Computed values

compound  symmetry  system  functional  remark  result
MgHfCuZn  No. 216  neutral zinc-on-magnesium antisite (ZnMg), supercell size: 32 atoms  r²SCAN  -  density of states within about 0.4 eV of the Fermi level 0.330 states/eV per atom
VW2Cr3 (110) surface  No. 123  slab thickness = 6.3 Å  HSE  -  calculated band gap 0.0 eV
ZnIn2Se2S2  No. 35  -  GGA-PBEsol  -  hole mass (harmonic mean over directions) 0.304 m_e; shear modulus (Hill average) 21.54 GPa; Young's modulus (Hill average) 55.03 GPa; highest zone-centre vibration of the computed cell 309.4 cm⁻¹; energy of mixing from ZnIn2Se4 and ZnIn2S4 in the P-42m structure 2.562 meV/atom; Poisson's ratio (Hill average) 0.277
Pt6Ni5Si (010) surface  No. 65  slab thickness = 17.3 Å  DFT-LDA  -  work function 5.4 eV
SnSi7  No. 25  silicon-site phosphorus (PSi) (site 4 of 7), on 1 of 28 sublattice sites  GGA-PBEsol  doubtful  substitution energy 0.3 eV
TaB2 (100) surface  No. 141  slab thickness = 9.5 Å  r²SCAN  -  density of states within about 0.2 eV of the Fermi level 0.217 states/eV per atom
AlB5N6 (100) surface  No. 5  slab thickness = 4.0 Å  r²SCAN+rVV10  -  ionization potential 6.7 eV
UBC  Cmcm  -  r²SCAN  -  density of states within about 0.2 eV of the Fermi level 1.109 states/eV per atom
HfOsAs  No. 189  -  GGA-PBEsol  -  lattice constant a 6.509 Å; lattice constant c 3.930 Å; density 15.33 g/cm³; mean distance to the nearest neighbour 2.585 Å; shortest distance between two atoms 2.505 Å
trirutile ZnTa2O6 (001) surface  -  slab thickness = 13.7 Å  r²SCAN  -  ionization potential 7.7 eV
TiNiAl2 (11-20) surface  No. 156  slab thickness = 5.6 Å  PET-OMat-S (machine-learned potential)  -  surface energy 1.3 J/m²
NaVO2F2  No. 4  vanadium-site titanium (Ti_V), on 1 of 4 sublattice sites  DD-RSH-CAM  -  calculated widest gap near the Fermi level 6.288 eV; calculated gap between filled and empty levels 6.288 eV; net spin moment of the cell 1 μB; largest spin moment on one atom 0.855 μB